{"formula": "step in which adsorbed CHCHCHC and adsorbed O react to give adsorbed CCHCHC and adsorbed OH on Ru(10-11)", "xc": "harmonic transition-state theory on optB88-vdW//rev-vdW-DF2", "remark": "the same calculation in rev-vdW-DF2 missed its lab check on barriers", "log10(kf/s⁻¹) at 200 °C, per site at unit coverages": -1.2, "log10(kf/s⁻¹) at 300 °C, per site at unit coverages": 1.3, "log10(kf/s⁻¹) at 400 °C, per site at unit coverages": 3.1, "log10 kb (s⁻¹ per site, unit coverages) at 300 °C": 2.7}
{"formula": "surface decomposition of Mo(CH2CHCH2)* to Mo* + CH2CHCH2* over Mo(321)", "xc": "harmonic transition-state theory on optB88-vdW//rev-vdW-DF2", "remark": "the same calculation in rev-vdW-DF2 missed its lab check on barriers; the barrier may be too low, as DFT didn't follow the whole path", "log10 of the forward rate constant in s⁻¹ at 200 °C": 6.6, "log10 of the forward rate constant in s⁻¹ at 300 °C": 7.7, "log10 of the forward rate constant in s⁻¹ at 400 °C": 8.6, "log10 kb (s⁻¹ per site, unit coverages) at 300 °C": 6.8}